Calculated properties

r²SCAN+rVV10 predicts that an isolated Co adatom on Mo(110) whose top layer contains Zn at a fraction of 1/4 (remark: not checked against measurements; the added element's arrangement is assumed) has a lowest hopping diffusion barrier of 0.638 eV and an exchange-mechanism migration barrier of the adatom at the surface of 0.788 eV. RPBE gives a single Fe atom adsorbed on Pt(111) (remark: the same calculation in r2SCAN+rVV10 missed its lab check on barriers) a lowest hopping diffusion barrier of 0.204 eV. RPBE gives a single F atom adsorbed on Ir(110) (remark: the same calculation in r2SCAN+rVV10 missed its lab check on barriers) a lowest hopping diffusion barrier of 0.266 eV and a second-lowest directional hopping barrier for surface diffusion of 0.365 eV. HSE06//r²SCAN+rVV10 predicts that a single Pd adatom on monolayer h-BN (remark: the same calculation in r2SCAN+rVV10 missed its lab check on barriers) has a lowest hopping diffusion barrier of 0.147 eV. RPBE gives a single Cl atom adsorbed on Zn(0001) (remark: the same calculation in r2SCAN+rVV10 missed its lab check on barriers) a lowest hopping diffusion barrier of 0.068 eV. RPBE predicts that a single Ir atom adsorbed on Au(111) (remark: the same calculation in r2SCAN+rVV10 missed its lab check on barriers; functionals disagree on its spin) has a lowest hopping diffusion barrier of 0.118 eV and an exchange-mechanism migration barrier of the adatom at the surface of 0.422 eV. r²SCAN+rVV10 predicts that a single Ti adatom on Ag(100) (remark: this method missed its lab check on barriers) has a lowest hopping diffusion barrier of 0.559 eV and an exchange-mechanism migration barrier of the adatom at the surface of 0.566 eV. r²SCAN+rVV10 predicts that a single Co adatom on Cu(100) with Pb in a quarter of its top layer (remark: not checked against measurements; the adatom is metastable, as it's lower once it enters or rearranges the surface; the added element's arrangement is assumed) has a lowest hopping diffusion barrier of 0.541 eV and an exchange-mechanism migration barrier of the adatom at the surface of 0.297 eV. GGA-PBEsol predicts that a single Y atom adsorbed on Al(100) (remark: the same calculation in r2SCAN+rVV10 missed its lab check on barriers) has a lowest hopping diffusion barrier of 0.440 eV and an exchange-mechanism migration barrier of the adatom at the surface of 0.311 eV. RPBE gives a single Os atom adsorbed on Rh(111) (remark: the same calculation in r2SCAN+rVV10 missed its lab check on barriers; functionals disagree on its spin) a lowest hopping diffusion barrier of 0.294 eV. RPBE predicts that a single Ti adatom on Ru(10-10) (remark: the same calculation in r2SCAN+rVV10 missed its lab check on barriers; the program warned about an electronic state; the slab's magnetism may be an artefact) has a lowest hopping diffusion barrier of 0.097 eV and a second-lowest directional hopping barrier for surface diffusion of 0.863 eV. RPBE gives a single Y adatom on Ti(0001) (remark: the same calculation in r2SCAN+rVV10 missed its lab check on barriers) a lowest hopping diffusion barrier of 0.057 eV.